Simulation summary

| Formula | System | Method | Remark | Result |
|---|---|---|---|---|
| O-O dimer formed by self-trapped holes (peroxide, defect charge +2) in an amorphous oxide with cation ratio In:Ga:Zn = 2:1:3 | on atoms within a few Å of an O site at the top of the valence band, originally bonded to Zn at 1.88 Å, Zn at 1.91 Å, Zn at 1.93 Å, Zn at 1.99 Å, Fermi level at the conduction band minimum, against the perfect film | DFT-r2SCAN | a learned potential made the glass; not checked against measurements, and a related check on crystals missed; one site in one model; the holes would rather be in the valence band | E^f (q = +2) 2.29 eV |
| non-crystalline InGaZnO4 | O atom (bonded to 2 In and 1 Ga; 3.92 Å from the defect) at an O vacancy holding two H (charge +2; as one H on metal and a hydroxyl; the missing O was bonded to 2 In, 1 Ga and 1 Zn; nearest metals Ga at 2.0 Å, In at 2.2 Å, Zn at 2.5 Å, In at 2.5 Å and Zn at 3.2 Å) | HSE06 on r²SCAN geometries | such values missed their lab check; a learned potential made the glass | ¹⁷O quadrupole coupling C_Q (eQV_zz/h) 4.29 MHz |